Simulation summary

At the PBEsol ΔSCF on HSE06+D3(BJ) geometries level, a Hf atom (bonded to 7 O at 2.09 to 2.32 Å; 5.5 Å into the amorphous HfO2 from the interface) in a stack of 1L MoS2 covered by amorphous HfO2 (remark: atoms' shifts narrowly missed their lab check; one small model of the interface; the frozen core made Hf's shifts 21% too large in test molecules) shows a core-level Hf 4f binding-energy shift (relative to the mean line inside the amorphous HfO2) of 0.30 eV, an initial-state part of the Hf 4f shift (relative to the mean line inside the amorphous HfO2) of 0.34 eV and a final-state (screening) part of the Hf 4f shift (relative to the mean line inside the amorphous HfO2) of -0.04 eV.

At the transition-state theory on optB88-vdW//r²SCAN+rVV10 level, H2 adsorbed on non-crystalline Ta2O5 with 4.7 OH groups per square nanometre and Ru(EtCp) grafted onto O by reaction of 1,1′-diethylruthenocene with a surface O-H group (EtCpH eliminated) (A = 1.27 nm² per cell) (remark: not checked against measurements; one patch of a glass that a learned potential made; the adsorbed molecule has a nearly broken bond; the slab has a lower form) shows a Arrhenius activation energy of molecular desorption (250 °C) of 0.30 eV, a log10 of the rate constant of molecular desorption in s⁻¹ (150 °C) of 12.0 and a log10 of the rate constant of molecular desorption in s⁻¹ (250 °C) of 12.7.

According to optB88-vdW//PBE0-D3(BJ), the gas-phase reaction CH3C(CH2)NCCH2 → CH2CCH2 + CH2CNH (remark: not checked against measurements) has a reaction enthalpy at 298 K of 130.7 kJ/mol.

At the ωB97M-V/SMD//B3LYP-D4 level, the GeH2(OH)-GeH3 + CH3COOOH reaction (aqueous Ge-Ge oxidation, cluster model of Ge) (3 additional explicit water molecules, 1 M etchant, stepwise oxidation) (remark: this method missed its lab check; probably too high, as this functional overestimates saddles with a long O-O bond) shows a Gibbs energy of the second transition state relative to the separated reactants (Ge-O forms, Ge-Ge breaks, O-O breaks and 4 H transfers, 25 °C) of 109.7 kJ/mol.

At the r²SCAN+rVV10 level, polar orthorhombic (Pca21) HfO2 with Sr on 6.25% of the cation sites and compensating vacancies on 3.12% of the O sites ((001) film at 0% biaxial strain, one quasi-random Hf30Sr2O62 cell) shows a volume per cation site of 33.62 Å³, a mean polar displacement of the anions from their fluorite sites of 0.279 Å and a mean in-plane stress (positive if tensile) of 0.0 GPa.

At the transition-state theory with Eckart tunneling on PBE0-D3(BJ)//ωB97X-D3(BJ) level, BCl3 + Si2Cl6 → BCl2SiCl3 + SiCl4 (silylation, gas phase) (remark: not checked against measurements) shows a log10 of the rate constant in cm³ molecule⁻¹ s⁻¹ (100 °C, high-pressure limit) of -47.6, a log10 of the rate constant in cm³ molecule⁻¹ s⁻¹ (200 °C, high-pressure limit) of -40.8, a log10 of the rate constant in cm³ molecule⁻¹ s⁻¹ (300 °C, high-pressure limit) of -36.3 and a log10 of the rate constant in cm³ molecule⁻¹ s⁻¹ (400 °C, high-pressure limit) of -33.1.

At the DFT (PBEsol) level, the band of the Si-O stretch of OH bonded to Si (mixed with the motion of the slab's own bonds; bend of OH bonded to Si; one mode per cell) at the reacting site after the step O-H* + Si2Cl6 → O-Si(SiCl3)Cl2* + HCl (SiCl3 = trichlorosilyl) on amorphous SiO2 with 4.1 OH/nm² (in-plane cell area of 1.5 nm²) (remark: such values missed their lab check in r2SCAN+rVV10; one small patch, and a learned potential made the glass; the product may have lower forms; less sure, as it couples to atoms that were held) shows a harmonic wavenumber of 934 cm-1.

According to r²SCAN + harmonic transition-state theory, H_i diffusion in Ta in Im-3m (without tunneling correction) (remark: this method missed its lab check on activation energies) has a ratio of deuterium's diffusivity to hydrogen's (100 °C) of 0.66, a ratio of deuterium's diffusivity to hydrogen's (400 °C) of 0.71 and a ratio of deuterium's diffusivity to hydrogen's (800 °C) of 0.71.